DFT results

Sc2SbBi (space group Pbcm), (010) surface, 10.8 Å film; DFT-LDA; computed E_gap 0.0 eV
CsMnF4 (space group P4/n), neutral F vacancy (3-fold site), 24-atom cell; r2SCAN meta-GGA; net spin magnetic moment per cell 17 Bohr magnetons; maximum atom-resolved spin moment 4.142 Bohr magnetons
rock salt SrS; AM05 (remark: doubtful: it includes the strain energy of another functional's geometry); ΔH_f -2.3 eV per atom [measured: formation enthalpy = -472.4 kJ/mol (298 K)]
scandium manganese lead silicide Sc4Mn4PbSi3 (space group I4mm); r2SCAN meta-GGA; Poisson's ratio ν_H in the Hill approximation 0.209; polycrystalline longitudinal sound velocity 5.551 km/s; v_t (polycrystal) 3.366 km/s; Debye temperature Θ_D from the average sound velocity 419.8 K
Sn4GeSSe9 (space group Cm), sheet, 1 layer; r2SCAN+D3(BJ); mean nearest-neighbour distance 2.633 angstrom; thickness between the outermost atoms 3.228 angstrom; cell length a 3.769 angstrom; lattice parameter b 32.53 angstrom
scandium indium sulfide ScInS3, sheet; HSE12s; computed widest DOS gap near the Fermi level E_F 3.153 eV; computed energy gap between occupied and unoccupied states 3.153 eV
iron copper bismuth oxide FeCuBi2O6 (space group R3), V_Cu^0, 40-atom cell, from the pure elements; DFT (PBEsol) (remark: not the ground state); ΔE_f 1.0 eV
Zr6N5O (space group C2/m); MACE-MPA-0 (machine-learned potential); bulk modulus B 230 GPa
lanthanum bismuth selenide La3BiSe2 (space group P-3m1), (10-10) facet, 7.6 Å film; DFT-LDA (remark: doubtful); density of states N(E) averaged over approximately E_F ± 0.2 eV 0.659 states/eV per atom
Au3In3BiSb2 (space group P3m1), Hg substituting for Au (next to 4 In and 4 Sb), 1 in 12; r2SCAN meta-GGA (remark: doubtful); energy of substitution 0.8 eV
MnFeCo2 intermetallic (space group I-4m2), V_Mn^0, 32-atom cell, from the pure elements; MACE-MPA-0 (machine-learned potential); ΔE_f 1.8 eV
yttrium gallium telluride Y2GaTe (space group Cmcm), (001) facet, 4.1 Å film; HSE06 hybrid DFT; workfunction 2.8 eV
(100) InGa4As4Sb surface (space group Imm2), 4.1 Å film; r2SCAN meta-GGA; VBM depth below vacuum 5.1 eV
RuPtAl2 intermetallic (space group P4/mmm), Ni_Pt, 1 in 8; r2SCAN+rVV10; energy of substitution 0.9 eV
HfNb2Ir9 intermetallic (space group P-3m1); HSE06 hybrid DFT; bulk modulus B 341 GPa
zirconium aluminum oxide Zr3AlO (space group Cmcm); DFT (PBEsol); density of states N(E) averaged over approximately E_F ± 0.4 eV 0.610 states/eV per atom